First-principles data

* GeTaVS$_6$, sheet, +6% in-plane uniaxial strain perpendicular to the shortest lattice vector: DFT-LDA mean distance to the nearest neighbour 2.360 Å, height between the outermost atoms 2.780 Å, shortest distance from Ge to its first shell of neighbours 2.388 Å, longest distance from Ge to its first shell of neighbours 2.512 Å, transverse strain in the plane -1.291 %